GGA-PBE run on SrSbBr (Fdd2), (1 0 0) facet, 3.7 Å thick film (remark: doubtful: the cells may differ in a second way, such as a distortion that only some of them made, so their differences needn't come from the stated change) finished: ionization energy = 4.49 eV
vdW-DF-C09 run on Bi2AsSb3Se4Te5, freestanding sheet (remark: doubtful) finished: ionization energy = 4.98 eV
HSE06@PBE run on α-plumbous fluoride (Pnma), (0 1 0) facet, 7.7 Å thick film finished: ionization energy = 7.62 eV
HSE06@PBE run on WMoTe4 (Pmma), sheet, 2 layers finished: ionization energy = 4.82 eV
HSE run on LuF3 (P-3m1), (11-20) surface, 3.9 Å film finished: ionization energy = 11.65 eV
GGA-PBE run on Sc3GaN4 (I4/mmm), (100) surface, 4.5 Å film finished: ionization energy = 3.77 eV
GGA-PBE run on Hf3SeS5, freestanding sheet finished: ionization energy = 6.13 eV
GGA-PBE run on gallium mononitride, (10-10) facet, 8.4 Å thick film finished: ionization energy = 5.66 eV; vs expt.: GaN (P63mc): ionisation energy = 7.5 eV (p-type; sum of electron affinity and band gap)
HSE run on MgCdZn2O4 (Amm2), (0 1 0) facet, 8.0 Å thick film finished: ionization energy = 5.55 eV
r²SCAN run on Si2CGe (P3m1), (11-20) facet, 6.8 Å thick film finished: ionization energy = 4.62 eV
LAK run on BiSb3Te6, V_Te⁰ defect (site 5 of 6) in a sheet, 20 atoms/cell (remark: doubtful) finished: ionization energy = 4.72 eV
HSE06@PBE run on common salt, (1 1 0) facet, 8.1 Å thick film finished: ionization energy = 7.39 eV; vs expt.: NaCl (Fm-3m): ionisation energy = 8.54 eV (photoelectric threshold)
PW91 run on zinc-blende CdS (F-43m), (110) surface, 8.3 Å film finished: ionization energy = 6.03 eV; vs expt.: CdS (phase not stated): ionisation energy = 6.7 eV (single crystal, (110) face, 1x1 surface)
GGA-PBEsol run on CdGeBr2Cl4, freestanding sheet finished: ionization energy = 7.32 eV
DFT-LDA run on ordered ZrSe1.5S1.5 (Pm), freestanding sheet, 2-layer-thick film (remark: doubtful) finished: ionization energy = 5.39 eV
r²SCAN run on marcasite-type iron diphosphide (Pnnm), (0 1 0) facet, 14.1 Å thick film (remark: doubtful) finished: ionization energy = 5.41 eV
PBE+D3(BJ) run on Hf2TiSnS8 (Cm), sheet, 1 layer finished: ionization energy = 6.34 eV
HSE run on zincblende aluminum monophosphide, (1 1 0) facet, 5.8 Å thick film finished: ionization energy = 6.07 eV
GGA-PBEsol run on thallium arsenic selenide (R3m), (11-20) facet, 9.7 Å thick film finished: ionization energy = 4.66 eV
PBE+D4 run on ordered SiAs0.5P0.5 (Cm), freestanding sheet, thickness 1 layer (remark: doubtful) finished: ionization energy = 5.71 eV
SCAN run on ordered Hf0.5Zr0.5S2, freestanding sheet finished: ionization energy = 6.79 eV
GGA-PBE run on HfTiO4 (P21), (001) surface, 5.0 Å film finished: ionization energy = 4.64 eV
GGA-PBEsol run on gallium monophosphide, (110)-oriented film, ca. 10 Å thick, outermost phosphorus exchanged for arsenic finished: ionization energy = 5.01 eV
GGA-PBE run on GeAsSe, Ge_As⁰ defect in a sheet, 24 atoms/cell finished: ionization energy = 5.25 eV